Computed values

Within TM, triclinic Cd8PS5Te2 (space group P1) (near configuration) (remark: doubtful: the moment doesn't fit the electron count, so bands are partly filled on this k-mesh) is found to have a M_tot per cell of 0.712 Bohr magnetons and a largest local magnetic moment (spin contribution) of 0.132 Bohr magnetons.
Within r²SCAN+rVV10, a Sn-on-Al substitution in tetragonal K2AlH5 (space group P4/mmm) (1/4 substitution) (remark: doubtful: the moment doesn't fit the electron count, so bands are partly filled on this k-mesh) is found to have a M_tot per cell of 0.556 Bohr magnetons and a largest local magnetic moment (spin contribution) of 0.055 Bohr magnetons.
A B-on-Zn substitution in cubic ZnS (1/27 substitution) was studied in PBEsol+D3(BJ) (remark: doubtful), where its M_tot per cell equals 0.248 Bohr magnetons and its largest local magnetic moment (spin contribution) equals 0.028 Bohr magnetons.
A Ca-on-K substitution in tetragonal perovskite KNbO3 (Ca doping level: 25%) was studied in HLE17 (remark: doubtful: the moment doesn't fit the electron count, so bands are partly filled on this k-mesh), where its M_tot per cell equals 0.625 Bohr magnetons and its largest local magnetic moment (spin contribution) equals 0.153 Bohr magnetons.
Within GGA-PBEsol, a neutral Rb vacancy (site 3 of 3) in FrRb3Se2 (space group P-4m2) (24-atom cell) is found to have a M_tot per cell of 0.940 Bohr magnetons and a largest local magnetic moment (spin contribution) of 0.155 Bohr magnetons.
Within vdW-DF2, a Cu-on-Al substitution in sapphire (Al2O3) (1/16 substitution) is found to have a M_tot per cell of 2 Bohr magnetons and a largest local magnetic moment (spin contribution) of 0.881 Bohr magnetons.
Within r²SCAN+rVV10, Al substituting for Mo in CrV2MoO6 (space group R3) (1 in 4) (remark: not the ground state; doubtful) is found to have a M_tot per cell of 19 Bohr magnetons and a largest local magnetic moment (spin contribution) of 2.454 Bohr magnetons.
A neutral Cd-site vacancy (site 1 of 2) in orthorhombic Mg2Cd3S5 (space group Imm2) (30-site supercell) was studied in PBEsol+SOC (remark: doubtful: the moment doesn't fit the electron count, so bands are partly filled on this k-mesh), where its M_tot per cell equals 1.633 Bohr magnetons, its largest local magnetic moment (spin contribution) equals 0.216 Bohr magnetons and its magnitude of the largest atomic orbital magnetic moment equals 0.003 Bohr magnetons.